We ran DFT-HSE06 on a near-interface As vacancy at Al2O3 on cation-terminated In0.5Ga0.5As(001) (site bound to 2 Ga and 2 In in In0.5Ga0.5As, 4.8 Å from interface 2, where its lower cation-terminated (001) face meets Al2O3) (remark: one site in one model; a metastable level; this method missed its lab check) and found that its optical (vertical) defect level for charge +3 → +2, referenced to the valence band edge of In0.5Ga0.5As is 0.63 eV, its relaxation energy after the vertical transition from charge +3 to +2 is 0.48 eV, its optical (vertical) defect level for charge +2 → +3, referenced to the valence band edge of In0.5Ga0.5As is -0.47 eV, its relaxation energy after the vertical transition from charge +2 to +3 is 0.63 eV and its ΔQ between the relaxed geometries of charge states +3 and +2 is 8.9 amu^½ Å.